First-principles data

Within r2SCAN+rVV10, MoO2Cl2 adsorbed on a full inhibitor layer of benzotriazole (bound by benzotriazole → C6H4N3* + ½ H2; 5.0 per nm²), less one molecule per cell, on clean TiN(100) (surface cell area 1.78 nm²) (remark: it binds more strongly between the inhibitors; its electronic state is in doubt) is found to have a minimum O(molecule)–H(inhibitor) distance of 2.48 Å, a Δz of the precursor's Mo from the undisturbed layer's top heavy atom, positive above it of 2.7 Å and a Q_Bader(adsorbate) of -0.26 e.
Within r2SCAN+rVV10, Hf(NO3)4 adsorbed on a full inhibitor layer of aniline (bound by aniline → C6H6N* + ½ H2; 5.4 per nm²) on Cu (111), bare (surface cell area 1.48 nm²) is found to have a minimum O(molecule)–H(inhibitor) distance of 2.52 Å, a Δz of the precursor's Hf from the undisturbed layer's top heavy atom, positive above it of 4.1 Å and a Q_Bader(adsorbate) of -0.22 e.
Mo(CO)6 adsorbed on a full inhibitor layer of isopropanol (bound by iPrOH → C3H7O* + ½ H2; 4.0 per nm²) on W (110), bare (surface cell area 1.48 nm²) was studied in r2SCAN+rVV10 (remark: it binds more strongly between the inhibitors), where its minimum O(molecule)–H(inhibitor) distance equals 2.57 Å, its Δz of the precursor's Mo from the undisturbed layer's top heavy atom, positive above it equals 2.9 Å and its Q_Bader(adsorbate) equals -0.07 e.
Within r2SCAN+rVV10, MoO2Cl2 adsorbed on a full inhibitor layer of aniline (bound by aniline → C6H6N* + ½ H2; 2.6 per nm²) on Mo (110), bare (surface cell area 1.54 nm²) (remark: the adsorbed precursor is ionized, so this holds only at about one per cell) is found to have a minimum O(molecule)–H(inhibitor) distance of 1.97 Å, a Δz of the precursor's Mo from the undisturbed layer's top heavy atom, positive above it of 2.9 Å and a Q_Bader(adsorbate) of -0.64 e.
Mo(CO)6 adsorbed on a full inhibitor layer of 1-octanethiol (bound by OctSH + OH* → C8H17S* + H2O; 4.5 per nm²) on amorphous Al₂O₃ with 7.2 OH/nm² (surface cell area 1.11 nm²) was studied in r2SCAN+rVV10 (remark: one patch of a glass that a learned potential made; the slab has a lower form), where its minimum O(molecule)–H(inhibitor) distance equals 2.44 Å, its Δz of the precursor's Mo from the undisturbed layer's top heavy atom, positive above it equals 1.5 Å and its Q_Bader(adsorbate) equals -0.02 e.
Within r2SCAN+rVV10, MoO2Cl2 adsorbed on a full inhibitor layer of butanethiol (bound by BuSH + OH* → C4H9S* + H2O; 5.2 per nm²) on amorphous InGaZnO₄ with 6.9 OH/nm² (surface cell area 1.16 nm²) (remark: one patch of a glass that a learned potential made; the slab has a lower form) is found to have a minimum O(molecule)–H(inhibitor) distance of 2.53 Å, a Δz of the precursor's Mo from the undisturbed layer's top heavy atom, positive above it of 0.6 Å and a Q_Bader(adsorbate) of -0.01 e.
Within r2SCAN+rVV10, tricarbonyl(cycloheptatriene)molybdenum adsorbed on a full inhibitor layer of (dimethylamino)trimethylsilane (bound by SiMe3(NMe2) + H* → SiC3H9* + C2H7N; 2.8 per nm²) on amorphous SiO₂ with 4.1 OH/nm² (surface cell area 1.45 nm²) (remark: one patch of a glass that a learned potential made; the slab has a lower form) is found to have a minimum O(molecule)–H(inhibitor) distance of 2.54 Å, a Δz of the precursor's Mo from the undisturbed layer's top heavy atom, positive above it of 1.7 Å and a Q_Bader(adsorbate) of -0.03 e.